Within r²SCAN, AgIO3 (P213, cubic) is found to have a total magnetic moment per atom of 0.00 Bohr magnetons per atom.
KVF6 (Fm-3m, cubic) was studied in r²SCAN, where its total magnetic moment per atom equals 0.00 Bohr magnetons per atom.
Ba2ZnP2 (Ibam) was studied in HSE, where its total magnetic moment per atom equals 0.00 Bohr magnetons per atom.
BaSb2O4 (P-1, triclinic) was studied in r²SCAN, where its total magnetic moment per atom equals 0.00 Bohr magnetons per atom.